Relaxed structures from a DFT study of Sr on In's site in InAl3P4 (P-43m)

They can include metastable forms and reference structures, such as a clean host or a free molecule. Learned potentials proposed many of the starting structures, and made any amorphous part.

A periodic cell (Al18In5P24Sr, charge -1), relaxed in r2SCAN with forces of up to 0.12 eV/Å left:
48
Lattice="-5.5794 -5.5794 5.5794 -5.5794 5.5794 5.5794 -5.5794 0 -11.1589" pbc="T T T"
P -7.009 1.421 -7.064
Sr -11.158 -5.532 -5.576
Al -8.332 -2.752 -5.551
In -5.552 0.002 -5.621
Al -8.344 2.747 -5.61
P -6.984 -1.409 -4.124
P -9.704 1.454 -4.127
P -12.749 3.954 -3.987
P -9.528 -3.95 -3.95
Al -11.134 -2.751 -2.762
Al -5.573 -2.779 -2.782
Al -13.925 -0.041 -2.799
Al -8.366 0.009 -2.797
Al -2.818 0.025 -2.834
Al -11.183 2.744 -2.758
P -4.1 -1.464 -1.468
P -7.033 1.466 -1.469
P -9.688 4.105 -1.469
P -7.006 -4.109 -1.416
P -9.703 -1.404 -1.422
P -12.623 1.419 -1.411
In -5.566 0.001 -0.054
Al -8.367 -2.765 -0.002
In -11.168 0 0.044
Al -8.368 2.785 -0.001
P -9.728 -4.107 1.412
P -7.032 -1.4 1.414
P -4.113 1.42 1.406
P -12.636 -1.461 1.459
P -9.706 1.464 1.464
P -7.044 4.108 1.459
Al -11.166 -2.78 2.775
Al -5.604 -2.753 2.753
Al -13.917 0.027 2.826
Al -8.37 0.01 2.791
Al -2.811 -0.04 2.794
Al -5.556 2.744 2.753
P -7.205 -3.956 3.945
P -3.993 3.956 3.983
P -4.14 -1.464 4.14
P -9.747 -1.415 4.115
P -7.032 1.451 4.124
Al -8.401 -2.754 5.545
In -11.177 0 5.611
In -5.574 -0.002 5.574
Al -8.395 2.746 5.605
P -7.013 -1.459 7.007
P -9.726 1.419 7.059

A periodic cell (Al18In5P24Sr, charge +1), relaxed in r2SCAN with forces of up to 0.20 eV/Å left:
48
Lattice="-5.5794 -5.5794 5.5794 -5.5794 5.5794 5.5794 -5.5794 0 -11.1589" pbc="T T T"
P -7.037 1.394 -7.04
Al -8.333 -2.665 -5.585
In -5.529 0.017 -5.559
Al -8.367 2.687 -5.579
P -7.025 -1.388 -4.095
P -9.763 1.456 -4.113
P -9.449 -3.756 -3.749
Al -5.594 -2.77 -2.777
Al -8.409 0.034 -2.774
Al -2.773 0.03 -2.763
Al -11.264 2.789 -2.794
Al -5.626 2.792 -2.795
Al -11.259 -2.689 -2.691
P -4.119 -1.46 -1.477
P -7.07 1.472 -1.454
P -9.755 4.101 -1.463
P -7.023 -4.096 -1.403
P -9.725 -1.401 -1.398
P -12.7 1.428 -1.424
In -5.612 -0.036 -0.053
Al -8.391 -2.769 0.035
Sr -16.088 0.005 0.037
In -11.206 0.033 0.04
Al -8.411 2.787 -0.005
P -12.696 -1.443 1.439
P -4.133 1.403 1.381
P -7.081 4.135 1.424
P -9.711 -4.1 1.481
P -7.059 -1.43 1.452
P -9.739 1.469 1.466
Al -2.794 -0.042 2.729
Al -5.69 2.683 2.664
Al -5.646 -2.798 2.788
Al -8.411 -0.006 2.783
Al -13.918 -0.017 2.906
P -3.924 3.785 3.771
P -7.003 -4.153 4.135
P -9.733 -1.466 4.102
P -4.145 -1.458 4.098
P -7.078 1.435 4.113
Al -8.372 -2.835 5.512
In -5.575 0.016 5.53
In -11.144 -0.032 5.593
Al -8.37 2.812 5.583
P -7.032 -1.465 6.967
P -9.736 1.472 7.019
P -7.036 4.119 7.005
Al -8.356 0.01 8.259

A periodic cell (Al18In5P24Sr, charge +1, atomic moments summing to 1.1 μB), relaxed in r2SCAN with forces of up to 0.11 eV/Å left:
48
Lattice="-5.5794 -5.5794 5.5794 -5.5794 5.5794 5.5794 -5.5794 0 -11.1589" pbc="T T T"
P -9.701 -1.48 -7.027
P -7.029 1.402 -7.03
Al -8.299 -2.732 -5.566
In -5.554 -0.021 -5.596
Al -8.345 2.717 -5.548
P -7.005 -1.42 -4.092
P -9.722 1.439 -4.108
P -12.596 4.119 -4.137
P -9.477 -3.908 -3.852
Al -2.866 -0.061 -2.843
Al -13.893 -0.024 -2.831
Al -8.387 0.004 -2.778
Al -11.193 2.791 -2.8
Al -5.605 2.783 -2.783
Al -11.196 -2.752 -2.711
P -7.052 1.452 -1.452
P -7.03 -4.115 -1.414
P -4.122 -1.493 -1.443
P -9.713 -1.425 -1.415
P -12.63 1.437 -1.44
P -9.706 4.083 -1.445
In -5.582 -0.01 -0.053
Al -8.385 -2.784 0.012
In -11.175 0.011 0.033
Al -8.379 2.765 0.014
P -9.736 -4.114 1.441
P -7.059 -1.414 1.435
P -4.134 1.394 1.438
P -12.628 -1.468 1.456
P -9.716 1.452 1.472
P -7.039 4.103 1.46
Al -5.569 -2.722 2.721
Al -2.77 -0.055 2.767
Al -8.39 0.006 2.809
Al -5.613 2.711 2.758
Al -11.164 2.777 2.805
Al -13.907 -0.055 2.866
P -7.322 -3.881 3.868
P -3.936 3.886 3.931
P -9.758 -1.429 4.123
P -7.051 1.434 4.142
Sr -5.384 -5.325 5.36
Al -8.463 -2.744 5.614
In -11.178 0.005 5.615
In -5.555 0.003 5.556
Al -8.347 2.79 5.62
P -6.999 -1.478 6.992
P -9.707 1.435 7.059

A periodic cell (Al18In5P24Sr, charge +3), relaxed in r2SCAN:
48
Lattice="-5.5794 -5.5794 5.5794 -5.5794 5.5794 5.5794 -5.5794 0 -11.1589" pbc="T T T"
Al -8.341 -0.067 -8.39
P -9.704 -1.489 -7.012
P -7.034 1.398 -7.02
Sr -10.846 -5.27 -5.825
Al -8.279 -2.718 -5.563
In -5.537 -0.02 -5.572
Al -8.357 2.707 -5.524
P -12.562 4.164 -4.17
P -7.009 -1.402 -4.081
P -9.743 1.439 -4.104
P -9.407 -3.864 -3.757
Al -5.586 -2.794 -2.782
Al -2.854 -0.1 -2.838
Al -8.399 0.015 -2.783
Al -11.216 2.8 -2.808
Al -5.608 2.77 -2.768
Al -11.218 -2.749 -2.693
P -7.05 -4.095 -1.435
P -4.128 -1.493 -1.439
P -9.712 -1.418 -1.418
P -12.652 1.431 -1.446
P -7.065 1.446 -1.44
P -9.728 4.071 -1.435
In -5.587 -0.014 -0.051
Al -8.386 -2.771 0.012
In -11.193 0.014 0.035
Al -8.393 2.752 0.017
P -7.043 4.097 1.443
P -9.718 -4.093 1.46
P -12.629 -1.482 1.456
P -7.074 -1.417 1.46
P -9.726 1.449 1.472
P -4.126 1.383 1.454
Al -5.55 -2.72 2.716
Al -5.646 2.699 2.748
Al -8.403 0.011 2.823
Al -13.911 -0.114 2.881
P -7.34 -3.877 3.824
P -3.896 3.836 3.87
P -9.766 -1.43 4.116
P -7.059 1.433 4.148
Al -8.475 -2.762 5.604
In -11.19 -0.004 5.604
In -5.561 0.013 5.555
Al -8.333 2.815 5.618
P -7 -1.507 6.979
P -9.712 1.446 7.034
Al -8.312 -0.01 8.293

A periodic cell (Al18In5P24Sr, charge +3, atomic moments summing to 1 μB), relaxed in r2SCAN with forces of up to 0.15 eV/Å left:
48
Lattice="-5.5794 -5.5794 5.5794 -5.5794 5.5794 5.5794 -5.5794 0 -11.1589" pbc="T T T"
P -9.719 -1.468 -7.008
P -7.018 1.441 -7.049
Al -8.279 -2.702 -5.6
In -5.541 0.008 -5.582
Al -8.324 2.736 -5.541
P -7 -1.404 -4.116
P -9.712 1.446 -4.137
P -9.44 -3.856 -3.852
Al -2.844 -0.042 -2.858
Al -8.36 0.024 -2.795
Al -5.583 2.781 -2.795
Al -11.188 -2.695 -2.711
Al -11.112 2.73 -2.743
P -4.136 -1.456 -1.475
P -7.041 1.469 -1.462
P -9.706 4.125 -1.462
P -7.016 -4.095 -1.442
P -9.681 -1.408 -1.436
P -12.62 1.436 -1.436
Al -8.362 -2.773 0.001
In -11.135 0.012 0.039
In -5.599 -0.011 -0.049
Al -8.381 2.771 -0.012
Sr -16.633 0.008 0.109
P -9.709 -4.093 1.431
P -12.614 -1.448 1.446
P -4.141 1.427 1.426
P -7.056 4.119 1.424
P -7.043 -1.436 1.451
P -9.7 1.47 1.462
Al -5.541 -2.746 2.731
Al -5.663 2.727 2.714
Al -8.381 0.003 2.782
Al -2.859 0.033 2.834
Al -11.158 2.794 2.773
Al -13.877 -0.048 2.858
P -7.218 -3.956 3.928
P -3.939 3.893 3.885
P -9.718 -1.445 4.099
P -7.05 1.438 4.117
Al -8.442 2.73 5.505
Al -8.429 -2.748 5.598
In -11.18 -0.028 5.564
In -5.587 0.024 5.565
P -7.015 -1.461 7.006
P -9.729 1.422 7.018
P -7.269 3.89 7.232
Al -8.322 0.032 8.306

A periodic cell (Al18In5P24Sr, atomic moments summing to 0.5 μB), relaxed in r2SCAN with forces of up to 0.14 eV/Å left:
48
Lattice="-5.5794 -5.5794 5.5794 -5.5794 5.5794 5.5794 -5.5794 0 -11.1589" pbc="T T T"
P -7.023 1.4 -7.046
Al -8.327 -2.687 -5.575
In -5.532 0.013 -5.583
Al -8.359 2.707 -5.596
P -7.006 -1.389 -4.107
P -9.745 1.457 -4.121
P -9.456 -3.797 -3.797
Al -5.591 -2.778 -2.781
Al -8.404 0.021 -2.782
Al -2.792 0.023 -2.786
Al -11.243 2.776 -2.789
Al -5.619 2.795 -2.794
Al -11.224 -2.701 -2.712
P -4.121 -1.467 -1.479
P -7.061 1.461 -1.46
P -9.731 4.098 -1.47
P -7.011 -4.105 -1.396
P -9.733 -1.395 -1.397
P -12.675 1.429 -1.423
In -5.595 -0.032 -0.056
Al -8.389 -2.767 0.02
Sr -16.296 0.029 0.027
In -11.196 0.03 0.048
Al -8.395 2.786 -0.004
P -12.679 -1.45 1.447
P -7.053 -1.425 1.441
P -4.142 1.403 1.383
P -7.068 4.122 1.439
P -9.718 -4.1 1.462
P -9.726 1.469 1.468
Al -2.803 -0.035 2.743
Al -5.641 2.7 2.695
Al -5.633 -2.786 2.779
Al -8.398 -0.003 2.788
Al -13.912 0.002 2.886
P -3.938 3.836 3.835
P -7.069 -4.1 4.082
P -9.736 -1.455 4.109
P -4.136 -1.459 4.105
P -7.065 1.442 4.116
Al -8.384 -2.813 5.53
In -5.57 0.007 5.537
In -11.149 -0.021 5.604
Al -8.384 2.789 5.587
P -7.022 -1.455 6.972
P -9.728 1.454 7.038
P -7.081 4.075 7.045
Al -8.35 -0.014 8.291

A periodic cell (Al18In5P24Sr, charge +2, atomic moments summing to 0.5 μB), relaxed in r2SCAN with forces of up to 0.15 eV/Å left:
48
Lattice="-5.5794 -5.5794 5.5794 -5.5794 5.5794 5.5794 -5.5794 0 -11.1589" pbc="T T T"
P -9.704 -1.483 -7.028
P -7.044 1.409 -7.036
Al -8.283 -2.694 -5.571
In -5.55 -0.001 -5.581
Al -8.354 2.694 -5.519
P -7 -1.403 -4.083
P -9.747 1.434 -4.095
P -9.413 -3.838 -3.764
Al -5.583 -2.796 -2.772
Al -2.875 -0.072 -2.847
Al -8.394 0.011 -2.771
Al -11.224 2.796 -2.807
Al -5.615 2.777 -2.782
Al -11.218 -2.724 -2.686
P -7.029 -4.112 -1.416
P -4.132 -1.486 -1.439
P -9.715 -1.418 -1.403
P -12.657 1.434 -1.432
P -7.066 1.459 -1.448
P -9.74 4.083 -1.446
Sr -16.374 0.283 -0.18
Al -8.384 -2.783 0.016
In -11.183 0.024 0.039
In -5.603 -0.019 -0.05
Al -8.402 2.764 0.01
P -9.732 -4.102 1.449
P -4.137 1.387 1.438
P -7.055 4.11 1.436
P -12.641 -1.462 1.452
P -7.064 -1.431 1.451
P -9.724 1.454 1.477
Al -5.561 -2.741 2.723
Al -5.666 2.683 2.719
Al -2.771 -0.064 2.755
Al -8.4 -0.002 2.804
Al -13.902 -0.083 2.897
P -7.287 -3.937 3.893
P -3.909 3.818 3.857
P -9.751 -1.447 4.113
P -7.065 1.425 4.138
In -5.559 0.009 5.547
Al -8.462 -2.766 5.607
In -11.167 -0.008 5.603
Al -8.341 2.805 5.603
P -7 -1.49 6.983
P -9.702 1.444 7.036
P -6.994 4.154 6.982
Al -8.307 -0.007 8.288

A periodic cell (Al18In5P24Sr, charge +2, atomic moments summing to 1.6 μB), relaxed in r2SCAN:
48
Lattice="-5.5794 -5.5794 5.5794 -5.5794 5.5794 5.5794 -5.5794 0 -11.1589" pbc="T T T"
P -7.022 1.411 -7.043
Al -8.29 -2.721 -5.606
In -5.558 -0.021 -5.584
Al -8.316 2.695 -5.516
P -7.013 -1.429 -4.089
P -9.723 1.442 -4.103
P -9.449 -3.891 -3.857
Al -13.866 -0.005 -2.869
Al -5.584 -2.797 -2.768
Al -2.89 -0.065 -2.832
Al -8.381 0.008 -2.776
Al -11.19 2.792 -2.801
Al -5.616 2.787 -2.77
Al -11.19 -2.738 -2.715
P -7.03 -4.109 -1.414
P -4.138 -1.483 -1.418
P -9.697 -1.431 -1.421
P -12.618 1.424 -1.444
P -7.062 1.462 -1.442
P -9.723 4.09 -1.448
Al -8.385 -2.789 0.016
In -11.159 0.008 0.034
In -5.604 -0.002 -0.031
Al -8.395 2.774 0.017
P -9.744 -4.105 1.456
P -12.625 -1.455 1.458
P -7.068 -1.421 1.45
P -4.128 1.413 1.458
P -9.72 1.459 1.477
P -7.061 4.118 1.463
Al -5.562 -2.724 2.727
Al -5.67 2.699 2.74
Al -8.399 0.009 2.809
Al -2.771 -0.049 2.77
Al -13.898 -0.061 2.882
P -7.319 -3.893 3.881
P -3.872 3.804 3.858
P -4.128 -1.463 4.129
P -9.759 -1.427 4.121
P -7.069 1.439 4.152
Al -8.467 -2.732 5.613
In -11.185 -0.003 5.613
In -5.554 0.02 5.554
Al -8.363 2.792 5.62
P -6.987 -1.481 6.98
P -7.02 4.123 7.018
P -9.72 1.428 7.056
Sr -10.926 0.188 10.916

A periodic cell (Al18In5P24Sr, charge +2, atomic moments summing to 0.5 μB), relaxed in r2SCAN with forces of up to 0.16 eV/Å left:
48
Lattice="-5.5794 -5.5794 5.5794 -5.5794 5.5794 5.5794 -5.5794 0 -11.1589" pbc="T T T"
Al -8.289 -0.075 -8.366
P -6.918 1.325 -7.043
Al -8.33 2.542 -5.663
Al -8.362 -2.736 -5.644
In -5.512 -0.066 -5.532
P -9.777 1.447 -4.154
P -7.075 -1.441 -4.116
P -9.527 -3.903 -3.904
Al -8.449 -0.004 -2.804
Al -11.324 2.74 -2.839
Al -5.707 2.777 -2.822
Al -5.672 -2.785 -2.749
Al -11.212 -2.733 -2.739
Al -2.87 0.065 -2.72
P -12.762 1.332 -1.494
P -9.818 4.037 -1.502
P -7.111 -4.142 -1.422
P -9.745 -1.422 -1.416
P -4.195 -1.43 -1.395
P -7.144 1.48 -1.446
Sr -16.112 -0.274 -0.248
In -5.816 -0.084 -0.054
Al -8.444 -2.796 0.024
In -11.248 -0.001 0.01
Al -8.533 2.757 -0.007
P -12.763 -1.491 1.361
P -7.269 4.171 1.402
P -9.776 -4.104 1.49
P -7.129 -1.459 1.529
P -9.826 1.443 1.485
P -3.992 1.772 1.8
Al -6.082 2.706 2.726
Al -5.683 -2.831 2.837
Al -13.987 -0.085 2.85
Al -8.545 -0.048 2.815
P -3.923 3.384 3.411
P -9.836 -1.518 4.13
P -4.141 -1.472 4.054
P -7.052 -4.179 4.192
P -7.254 1.369 4.188
Al -8.35 -2.762 5.519
In -5.546 0.022 5.464
In -11.245 -0.058 5.591
Al -8.485 2.785 5.661
P -6.939 -1.466 6.904
P -7.06 4.111 6.954
P -9.832 1.4 7.055
Al -8.355 -0.097 8.125

A periodic cell (Al18In5P24Sr, charge +2, atomic moments summing to 0.5 μB), relaxed in r2SCAN with forces of up to 0.17 eV/Å left:
48
Lattice="-5.5794 -5.5794 5.5794 -5.5794 5.5794 5.5794 -5.5794 0 -11.1589" pbc="T T T"
P -9.774 -1.502 -6.962
P -7.222 1.408 -6.947
In -5.523 0.079 -5.671
Al -8.562 2.814 -5.565
Al -8.281 -2.603 -5.494
Sr -10.986 -4.988 -5.328
P -6.862 -1.363 -4.142
P -9.795 1.442 -4.075
P -9.451 -3.441 -3.41
Al -2.873 -0.06 -2.889
Al -8.302 0.038 -2.903
Al -11.256 2.82 -2.79
Al -5.628 2.796 -2.831
Al -11.592 -2.691 -2.656
P -9.485 -1.804 -1.812
P -4.105 -1.481 -1.472
P -7.046 1.446 -1.494
P -9.72 4.13 -1.497
P -12.716 1.464 -1.422
In -5.568 -0.003 -0.069
Al -8.367 2.792 -0.064
Al -8.251 -2.868 0.008
In -11.322 0.073 0.083
P -9.717 -4.07 1.403
P -12.727 -1.45 1.448
P -7.034 -1.421 1.415
P -9.655 1.398 1.379
P -7.06 4.095 1.42
P -1.507 -1.435 1.468
P -4.195 1.418 1.479
Al -5.585 -2.759 2.729
Al -2.881 -0.078 2.795
Al -8.361 -0.02 2.787
Al -11.088 2.767 2.759
Al -5.636 2.785 2.81
Al -13.867 0.05 2.963
P -7.317 -3.937 3.892
P -9.741 -1.469 4.069
P -7.082 1.441 4.125
P -4.243 4.145 4.135
P -12.438 1.425 4.182
Al -8.52 -2.78 5.62
In -5.629 0.019 5.584
Al -8.357 2.8 5.6
In -11.089 -0.062 5.652
P -7.17 -1.392 6.994
P -9.713 1.471 7.046
Al -8.495 -0.014 8.41

A periodic cell (Al18In5P24Sr, charge +2, atomic moments summing to 1.6 μB), relaxed in r2SCAN:
48
Lattice="-5.5794 -5.5794 5.5794 -5.5794 5.5794 5.5794 -5.5794 0 -11.1589" pbc="T T T"
P -7.05 1.388 -7.066
Al -8.367 -2.761 -5.606
In -5.594 -0.037 -5.588
Al -8.355 2.694 -5.568
Sr -11.172 5.414 -5.538
P -7.062 -1.451 -4.129
P -9.759 1.42 -4.149
P -9.566 -3.966 -3.951
Al -11.227 -2.762 -2.764
Al -8.414 -0.017 -2.806
Al -2.873 -0.036 -2.847
Al -5.634 2.754 -2.804
Al -11.169 2.692 -2.737
P -9.743 -1.454 -1.46
P -4.177 -1.482 -1.49
P -7.091 1.433 -1.476
P -9.75 4.092 -1.472
P -7.069 -4.126 -1.45
P -12.675 1.392 -1.438
In -5.65 -0.046 -0.059
Al -8.419 -2.803 -0.015
In -11.191 -0.04 0.025
Al -8.422 2.748 -0.022
P -9.764 -4.128 1.421
P -12.669 -1.487 1.439
P -7.096 -1.458 1.429
P -9.751 1.439 1.441
P -4.177 1.398 1.4
P -7.102 4.098 1.425
Al -5.635 -2.786 2.742
Al -5.685 2.702 2.695
Al -13.945 -0.05 2.828
Al -8.432 -0.025 2.767
Al -2.914 -0.003 2.829
Al -11.21 2.76 2.765
P -3.951 3.848 3.863
P -7.213 -4.034 3.98
P -9.775 -1.466 4.089
P -4.205 -1.5 4.133
P -7.091 1.42 4.102
Al -8.46 -2.786 5.55
In -11.232 -0.052 5.548
Al -8.497 2.697 5.509
In -5.637 -0.011 5.557
P -7.069 -1.496 6.983
P -9.793 1.399 7.022
P -7.34 3.835 7.26
Al -8.368 -0.003 8.288

A periodic cell (Al18In5P24Sr, atomic moments summing to 0.5 μB), relaxed in r2SCAN with forces of up to 0.11 eV/Å left:
48
Lattice="-5.5794 -5.5794 5.5794 -5.5794 5.5794 5.5794 -5.5794 0 -11.1589" pbc="T T T"
P -7.014 1.426 -7.075
Al -8.351 -2.786 -5.562
In -5.569 -0.01 -5.613
Al -8.367 2.77 -5.634
P -9.7 1.434 -4.151
P -7.006 -1.435 -4.141
P -9.602 -4.028 -4.048
Al -11.127 -2.768 -2.796
Al -8.364 -0.009 -2.806
Al -2.805 0.016 -2.84
Al -5.585 2.782 -2.819
Al -11.117 2.664 -2.704
P -4.113 -1.46 -1.476
P -9.705 -1.43 -1.45
P -7.036 1.453 -1.485
P -9.695 4.116 -1.481
P -7.022 -4.12 -1.448
P -12.64 1.388 -1.416
Al -8.372 -2.784 -0.021
In -11.158 -0.038 0.041
In -5.591 -0.01 -0.047
Al -8.373 2.77 -0.022
Sr -0.27 -0.132 0.237
P -9.721 -4.124 1.407
P -12.642 -1.482 1.447
P -7.038 -1.433 1.413
P -4.121 1.425 1.399
P -9.711 1.458 1.446
P -7.056 4.094 1.443
Al -5.616 -2.786 2.753
Al -13.928 0.025 2.782
Al -8.377 -0.004 2.763
Al -11.161 2.786 2.778
Al -5.557 2.769 2.758
Al -2.897 0.017 2.864
P -7.14 -4.03 3.991
P -9.735 -1.438 4.093
P -7.029 1.433 4.105
P -4.105 4.04 4.074
P -4.174 -1.49 4.155
Al -8.39 -2.771 5.52
Al -8.472 2.664 5.529
In -11.202 -0.038 5.565
In -5.618 -0.017 5.599
P -7.052 -1.481 7.024
P -9.76 1.384 7.049
P -7.401 3.719 7.392
Al -8.397 -0.061 8.378

A periodic cell (Al18In5P24Sr, charge +3, atomic moments summing to 1 μB), relaxed in r2SCAN with forces of up to 0.19 eV/Å left:
48
Lattice="-5.5794 -5.5794 5.5794 -5.5794 5.5794 5.5794 -5.5794 0 -11.1589" pbc="T T T"
Al -8.328 -0.011 -8.321
P -6.896 1.341 -7.036
Al -8.309 2.558 -5.662
Al -8.345 -2.738 -5.642
In -5.508 -0.075 -5.525
P -9.758 1.451 -4.166
P -7.075 -1.439 -4.116
P -9.525 -3.915 -3.922
Al -5.683 -2.799 -2.763
Al -8.441 -0.003 -2.8
Al -11.267 2.741 -2.836
Al -5.705 2.781 -2.82
Al -11.187 -2.73 -2.742
Al -2.905 0.013 -2.745
P -12.745 1.352 -1.511
P -9.804 4.051 -1.501
P -7.112 -4.143 -1.427
P -9.734 -1.42 -1.415
P -4.22 -1.444 -1.408
P -7.136 1.478 -1.446
Sr -16.121 -0.313 -0.229
In -5.835 -0.107 -0.055
Al -8.439 -2.802 0.019
In -11.236 0.006 0.001
Al -8.527 2.75 -0.014
P -12.751 -1.481 1.357
P -1.592 -1.492 1.434
P -7.262 4.169 1.393
P -9.771 -4.098 1.493
P -9.819 1.447 1.481
P -7.131 -1.485 1.552
P -4.01 1.793 1.811
Al -6.078 2.717 2.722
Al -5.645 -2.842 2.84
Al -13.976 -0.083 2.843
Al -8.543 -0.045 2.811
P -3.909 3.405 3.421
P -9.831 -1.511 4.125
P -4.138 -1.475 4.07
P -7.125 -4.173 4.174
P -7.242 1.372 4.181
Al -8.381 -2.734 5.548
In -5.546 0.034 5.47
In -11.249 -0.055 5.578
Al -8.524 2.76 5.612
P -6.922 -1.472 6.901
P -9.823 1.387 7.054
Al -8.334 -0.099 8.126

A periodic cell (Al18In5P24Sr, charge +3), relaxed in r2SCAN with forces of up to 0.17 eV/Å left:
48
Lattice="-5.5794 -5.5794 5.5794 -5.5794 5.5794 5.5794 -5.5794 0 -11.1589" pbc="T T T"
Al -8.292 -0.111 -8.363
P -6.913 1.334 -7.098
Al -8.36 2.501 -5.71
Al -8.293 -2.687 -5.551
In -5.471 0.017 -5.581
P -12.468 -1.489 -4.243
P -7.034 -1.292 -4.153
P -9.804 1.457 -4.17
P -9.151 -3.893 -3.521
Al -11.408 2.692 -2.871
Al -5.681 -2.678 -2.832
Al -8.457 0.051 -2.802
Al -5.688 2.726 -2.839
Al -11.132 -2.71 -2.684
Al -2.86 0.077 -2.707
P -7.558 -3.949 -1.874
P -12.855 1.331 -1.478
P -4.219 -1.408 -1.404
P -9.798 -1.287 -1.384
P -7.133 1.492 -1.431
P -9.928 3.906 -1.445
Sr -15.962 -0.15 -0.056
Al -8.526 -2.69 0.003
In -5.779 -0.028 -0.01
In -11.318 0.064 0.038
Al -8.57 2.69 0.008
P -12.726 -1.593 1.308
P -7.33 4.173 1.37
P -9.722 -4.089 1.474
P -7.108 -1.47 1.506
P -9.861 1.436 1.53
P -3.999 1.763 1.805
Al -6.097 2.728 2.714
Al -5.681 -2.842 2.845
Al -8.536 -0.063 2.795
Al -14.006 -0.456 2.879
P -3.964 3.418 3.418
P -9.793 -1.573 4.09
P -4.133 -1.511 4.101
P -6.999 -4.226 4.209
P -7.258 1.362 4.155
In -5.556 0.024 5.445
Al -8.297 -2.804 5.546
Al -8.478 2.8 5.601
In -11.124 -0.243 5.683
P -7.065 4.117 6.913
P -9.838 1.42 6.999
Al -8.371 -0.135 8.11

A periodic cell (Al36In11P48Sr, charge -1), relaxed in r2SCAN:
96
Lattice="5.5794 11.1589 5.5794 5.5794 5.5794 -11.1589 -5.5794 11.1589 -5.5794" pbc="T T T"
P 1.452 15.269 -12.623
Al 2.783 13.939 -11.164
In -0.001 16.735 -11.174
Al 2.787 19.526 -11.162
P 4.124 9.682 -9.705
P 1.461 12.603 -9.703
P -1.449 15.276 -9.711
P 4.127 15.267 -9.714
P 1.457 18.186 -9.704
P 4.123 20.863 -9.711
Al 2.79 11.137 -8.377
Al -0.004 13.928 -8.377
Al 5.579 13.937 -8.37
Al 2.791 16.719 -8.381
Al -0.003 19.518 -8.372
Al 5.578 19.523 -8.38
Al 2.782 22.304 -8.366
Al 5.605 8.39 -8.335
Al 5.547 25.071 -8.346
P 1.457 15.26 -7.055
P 4.122 18.182 -7.053
P 4.11 7.028 -7.048
P 1.451 9.696 -7.031
P 7.025 9.739 -6.995
P -1.468 12.607 -7.046
P 4.11 12.605 -7.045
P 7.037 15.267 -7.04
P 1.448 20.851 -7.033
P 7.007 20.883 -7.045
P 4.103 23.745 -7.009
Al 2.782 8.349 -5.582
In -0.013 11.153 -5.581
In 5.546 11.158 -5.555
Al 2.788 13.94 -5.585
Al 8.336 13.913 -5.552
Al -2.756 13.97 -5.554
In 0.024 16.739 -5.614
In 5.588 16.734 -5.587
Al 2.802 19.519 -5.589
Al 8.34 19.542 -5.61
In 5.579 22.319 -5.586
Al 2.781 25.088 -5.568
P 1.473 18.163 -4.164
P 4.167 20.841 -4.157
P 1.458 7.023 -4.117
P -1.465 9.69 -4.129
P 4.104 9.681 -4.121
P 1.456 12.608 -4.126
P 6.995 12.582 -4.107
P -1.413 15.317 -4.136
P 4.127 15.272 -4.134
P 7.051 18.176 -4.123
P -3.961 12.777 -3.962
P 9.554 15.123 -3.983
Al 2.784 5.556 -2.79
Al -0.005 8.361 -2.799
Al 2.776 11.141 -2.789
Al -2.769 11.173 -2.769
Al -0.001 13.947 -2.791
Al 5.573 13.943 -2.779
Al -2.784 16.728 -2.786
Al 2.794 16.726 -2.799
Al 8.339 16.684 -2.761
Al 0.029 19.492 -2.822
Al 5.592 19.509 -2.8
Al 2.82 22.266 -2.821
P 1.599 20.706 -1.607
P 1.453 4.103 -1.456
P -1.461 7.029 -1.464
P 4.115 7.027 -1.472
P 1.448 9.684 -1.453
P 4.107 12.604 -1.462
P 1.452 15.283 -1.458
P -1.466 18.206 -1.466
P 4.15 18.167 -1.478
P -1.438 12.613 -1.438
P 7.001 15.264 -1.41
Sr 0.007 0.015 0.008
In -0.005 5.564 -0.004
Al 2.792 8.357 0.001
In -0.003 11.154 -0.006
In 5.573 11.155 0.005
Al 2.782 13.943 -0.002
In 5.572 16.742 0
In -0.004 16.752 -0.007
Al 2.813 19.492 -0.034
P 1.431 12.606 1.429
P 4.115 15.304 1.426
P 1.455 7.022 1.455
P 4.122 9.688 1.456
P 7.035 12.596 1.468
P 1.459 18.199 1.458
Al 2.766 11.171 2.765
Al 5.551 13.962 2.759
Al 2.782 16.728 2.781
P 3.969 12.759 3.967
